First-principles data

Hg2STe (R3m, no. 160), Bi replacing Te, substitution level 1/7 | LDA (remark: doubtful: it includes the strain energy of another functional's geometry) | energy of substitution: 1.1 eV
Al3GaIn2N6 (Cm, no. 8), Sn replacing Al (site 1 of 3), substitution level 1/9 | PBE | energy of substitution: 4.2 eV
pyrite-type NiS2 (Pa-3, no. 205), Se replacing S, substitution level 1/16 | r2SCAN (remark: doubtful: it includes the strain energy of another functional's geometry) | energy of substitution: 0.3 eV
ZrGeO4 (F222), F substituting for O (3-fold site), under +1.5% of biaxial strain in the (110) plane (on the ordered crystal's own axes), 1 in 20 | r2SCAN (remark: doubtful: it includes the strain energy of another functional's geometry) | energy of substitution: 0.6 eV
Mo3S4SeTe (Cm), Br substituting for S (site 1 of 4), 1 in 20 | r2SCAN+rVV10 | energy of substitution: 1.6 eV
Hf2S3Se (P3m1, no. 156), Cl replacing S (site 3 of 3), substitution level 1/12 | PBE+D3(BJ) | energy of substitution: 0.0 eV
L-FOSb, S replacing F, substitution level 1/8 | PBE+D3(BJ) | energy of substitution: 4.3 eV
Y2Sc2AlN5 (R3m), S substituting for N (next to 6 Y), 1 in 15 | PBEsol (remark: doubtful) | energy of substitution: 1.0 eV